Crystal	Symmetry	System	Theory	Remark	Result
decomposition of N2* to 2 N* on Al-terminated Ni2Al3(10-11)	-	-	RPBE//rev-vdW-DF2	-	intrinsic activation energy of the surface step, from the adsorbed reactant 1.08 eV; Ea,app (from the gas-phase reactant) 0.67 eV
bilayer of GaSe-type Ga2SeTe (Se-Ga-Ga-Te from the bottom) on SnSe2 with its upper layer shifted 5/12 of the cell's long diagonal from AbC CbbC stacking	-	letters read from the bottom, capitals for anions, all layers strained to one lattice, AbC AccA stacking at 1/3	r2SCAN+rVV10	not checked against measurements	energy relative to AbC AccA stacking 9.33 meV per unit cell; vdW gap d_vdW (atomic plane to atomic plane) 3.267 Å; ΔV (top vacuum − bottom vacuum) 423.6 mV
gas-phase reaction Hf(N(CH3)2)3Cp + HOSiH2OSiH2OH → Hf(OSiH2OSiH2OH)(N(CH3)2)2Cp + HN(CH3)2	-	second reactant: a molecular model of a pair of neighbouring silanols; surface modeled: silica	ωB97X-D3(BJ)	-	H-O Mayer bond order (longer reacting bond in the second reactant) 0.93
hydroxylated α-cristobalite SiO2(101) (single silanols, 4.9 OH/nm²)	-	band of the Si-O stretch of O bonded to Hf and Si (mixed with the Hf-O stretch of O bonded to Hf and Si; one mode per cell) at the reacting site before the step O-HfCl3* + NH3 → O-HfCl2(NH2)* + HCl (earlier: HfCl4 binds at O-H and loses Cl as HCl), supercell cross-section 1.6 nm²	DFT (PBEsol)	not checked against measurements; rough, from few k-points	infrared band strength per cell, summed over the two in-plane axes 210 km/mol
aqueous conversion of [WO(C6H4O2)2(OH)]⁻ (distorted octahedral, singlet, ligand bound by 4 phenolic O) to [WO2(C6H4O2)(C6H5O2)(H2O)]⁻ (octahedral, singlet, ligand bound by 3 phenolic O, protonated at phenolic O)	-	balanced by liquid water; ligand, in any protonation state: catecholate	r2SCAN-D4/SMD//B3LYP-D4 with no outer waters	not checked against measurements	standard free energy change ΔG° at 25 °C 20.2 kJ mol⁻¹
aqueous conversion of [In(C4H4O6)(OH)(H2O)4] (octahedral, singlet, ligand bound by 1 carboxyl O, protonated at alcohol O ×2) to [In(C4H4O6)(OH)(H2O)2] (octahedral, singlet, ligand bound by 1 alcohol OH and 2 carboxyl O, protonated at alcohol O and coordinated alcohol O)	-	balanced by liquid water; ligand, in any protonation state: L-tartrate	r2SCAN-D4/SMD//B3LYP-D4 with no outer waters	not checked against measurements	standard free energy change ΔG° at 25 °C 4.4 kJ mol⁻¹
non-crystalline In-Ga oxide of metal composition In:Ga = 2:1	-	O atom (of a hydroxyl; neighbours In at 2.13 Å (which has 6 O), In at 2.16 Å (6 O); H at 0.985 Å; 0.98 Å from the defect) at interstitial H (charge +1; as a hydroxyl; nearest metals In at 2.5 Å, In at 2.6 Å, In at 2.7 Å, In at 2.7 Å and Ga at 3.2 Å), 1 eV line broadening, absolute energy scale set by the measured peak of ZnO	r2SCAN with a full core hole	not checked against measurements; a learned potential made the glass	absorption cross-section at the only O K-edge peak 1.10 Mb
monoclinic HfO2	P21/c	Ca on Hf's site next to Zr on Hf's site, charge -1, spin 1/2, about C1 symmetry, nucleus: Zr with 7 O at 1.95 to 2.30 Å, part of the defect, 3.83 Å from the atom with the most spin	PBEsol on HSE06 geometries	this charge is never the stable one; the isotropic part is numerically unsure by about 3 MHz; the isotropic part lacks core polarization	isotropic ⁹¹Zr HFCC 0.22 MHz
bare Rh(111) surface	-	band of the symmetric Rh-O stretch of O bonded to C and three Rh (mixed with the skeletal bend at Rh bonded to O and 9 Rh; one mode per cell) at the reacting site before the step OMe* + H* → MeOH (earlier: MeOH dissociates at a bond to H), supercell cross-section 1.0 nm²	rev-vdW-DF2	not checked against measurements	integrated IR absorption intensity per cell, polarised along the surface normal 0.8 km/mol
gaseous Mo(CH2CHCH2)3Cl	-	-	ωB97X-D3(BJ)	-	μ 3.99 D
SiH2(NHtBu)2 adsorbed on bare β-Ga2O3(010)	-	coverage 0.49 per nm², reacted: split into SiC4H11N (on Ga and O) and C4H11N (unbound), 1 Si-H and 1 Si-N bonds opened and 1 N-H bond formed	RPBE-D3//r2SCAN+rVV10	not checked against measurements; the surface is metastable, as it has a lower form; other products may be lower	reactive adsorption energy E_ads vs. gas-phase adsorbate (more negative = stronger binding) -3.43 eV
interstitial oxygen near the interface between amorphous HfO2 and the underlying amorphous SiO2	-	within amorphous SiO2, 4.0 Å off interface 1, attached to 2 O in charge state q = +2, to 3 Hf in charge state q = -2	HISS	one site in one model; a metastable level in HSE06; the defect moves or rebonds away from this site; its depth differs with its charge; the same calculation in HSE06 missed its lab check	(0/-1) charge transition level above the VBM of amorphous HfO2 2.59 eV
cubic Y2O3	Ia-3	Ca on Y's site next to Zr on Y's site, charge -1, spin 1/2, on the Y site with 6 O at a mean 2.28 Å and the Y site with 6 O at a mean 2.28 Å, about C1 symmetry, nucleus: Y with 6 O at 2.24 to 2.39 Å, 3.8 Å from the atom with the most spin	r2SCAN on HSE06 geometries	-	net unpaired spin inside the atomic Voronoi polyhedron 0.121 electrons
amorphous Ga-Zn oxide (Ga:Zn = 2:1)	-	Ga atom (bonded to 4 O; 3.63 Å from the defect) at interstitial H (charge -1; as a hydroxyl; nearest metals Ga at 2.4 Å, Ga at 2.4 Å, Ga at 2.6 Å, Ga at 2.9 Å and Ga at 3.0 Å)	HSE06 on r2SCAN geometries	such values missed their lab check; a learned potential made the glass; metals trap two of the electrons; includes a lasting rearrangement of the glass	quadrupole interaction constant C_Q of the ⁷¹Ga nucleus 15.3 MHz
MoOCl4* → MoCl4* + O* on Mo(110) precovered with 5.3 CO/nm²	-	cell cross-section 1.12 nm^2	harmonic transition-state theory on rev-vdW-DF2	this method missed its lab check on clean surfaces' barriers; the saddle has no imaginary mode on a rigid slab; the layer rearranges into a higher form than its reference, and a lower one may exist; any barrier to entering the layer is left out; may be too fast, as any rise to the separated fragments isn't counted; further bonds break past the saddle	common logarithm of the reaction probability per surface collision from the gas phase at 300 °C, layer blocking not included 0.0
bare In0.5Ga0.5As(110)	-	etch step *Ga + *AsH2 + HF(g) → *Ga-F + AsH3(g) (HF turning AsH2 into AsH3, with its F going to Ga; once the site has reacted with 2 HF), 1.46 nm² cell	HSE06-D3(BJ)//r2SCAN+rVV10	its k-points omit Γ, so the gap may be too wide; the alloy is an ordered stand-in; the saddle covers only a later part of the step	calculated transition-state bandgap of the thin slab with surface states 2.05 eV